oxygen interstitial defect in amorphous In-Ga-Zn oxide of metal composition In:Ga:Zn = 5:1:6, site of a peroxide dumbbell at defect charge 0, one O lying 1.88 Å from Ga and 1.98 Å from Zn, its partner 1.98 and 2.01 Å from two Zn atoms, Fermi level at E_C, half of one O2 molecule as reference | HSE (remark: a learned potential made the glass; not checked against measurements, and a related check on crystals missed; one site in one model) | defect formation energy, q = 0: 0.62 eV
Co(NO) on Si-terminated CoSi2(111) with 2.7 Co atoms per nm² preadsorbed, slab area 1.12 × 10⁻¹⁴ cm² per cell | optB88-vdW//rev-vdW-DF2 (remark: the same calculation in rev-vdW-DF2 missed its lab check on clean surfaces; the program warned about an electronic state) | formation energy ΔE_f with respect to solid cobalt and gaseous NH3, H2O and H2: 1.43 eV | shift in adsorption energy vs. the clean surface (positive if weaker): 0.28 eV